At the r2SCAN+D3(BJ) level, Sc substituting for W in WMo3Se8 (P-6m2) (1 in 4) shows a unit-cell parameter a of 3.325 angstrom, a c lattice constant of 25.94 angstrom, an average of the 6 shortest interatomic distances from the doping site of 2.600 angstrom and a relative change in volume per atom of 1.067 %. According to r²SCAN, cubic PdFr₂Br₆ (Fm3̄m, no. 225) has a cell volume per atom of 36.3 A^3/atom. At the HSE06 level, tetragonal CoCdO₂ (P4/mmm, no. 123) shows a max. atomic spin moment m_s of 2.751 μB. At the r²SCAN level, Pb4Cd2Te5Se (C2/m) shows a cell volume per atom of 31.8 A^3/atom. According to HSE06, the rhombohedral Zr₄Hf₂Sc(112̄0) surface (R3̄m, no. 166) (film 4.8 angstroms in thickness) (remark: doubtful: it includes the strain energy of another functional's geometry) has a surface energy σ of 1.74 J m⁻². At the SOGGA level, the Ptᵢ⁰ defect in monoclinic SnPt₆Ba₂Ge (C2/m, no. 12) (relative to the pure elements, supercell of 30 atoms) (remark: doubtful: it includes the strain energy of another functional's geometry) shows a formation energy of 0.29 eV. According to r²SCAN, a (110) film of Ti2VSn (about 12 Å thick (on the ordered crystal's own axes)) has a calculated E_g of 0.00 eV. At the PBEsol level, tetragonal Pd₂NiFe₂Mn₂ (I4mm, no. 107) shows a cell volume per atom of 12.1 A^3/atom. According to r2SCAN+SOC, the Ag_{Y} defect in tetragonal YB₄ (yttrium tetraboride) (P4/mbm, no. 127) (1 out of 8) has a D(E) averaged from about 0.4 eV below to about 0.4 eV above E_F of 0.127 states/eV per atom. At the OFR2 level, W2B (I4/mcm) shows a D(E) averaged from about 0.4 eV below to about 0.4 eV above E_F of 0.535 states/eV per atom. According to vdW-DF-cx, the Va_{Br}⁰ defect (4-fold site) in rhombohedral KBr₃ (potassium tribromide) (R3̄m, no. 166) (simulation box of 32 atoms) has a total spin moment per cell of 1.005 μB and a max. atomic spin moment m_s of 0.338 μB. According to r²SCAN, the (010) surface of Al3BNP3 (Cm) (7.0 Å film) has a conduction band minimum below the vacuum level of 4.08 eV.